Simulation summary

Compound & Symmetry & System & Theory & Result \\
\hline
Na2SrGeI6 & R3 & on the lattice of Na2SrSnI6 & DSH & calculated direct gap Eg,dir 4.682 eV \\
PtSeSO8 & Cm, monoclinic & (010) plane strained biaxially by -0.8% & r2SCAN+D3(BJ) & unit-cell edge length a 9.686 Å; b 6.801 Å; unit-cell edge length c 4.616 Å; mass density 4.830 g/cm^3; mean nearest-neighbour distance 1.606 Å; d_min(O–first shell) 1.416 Å \\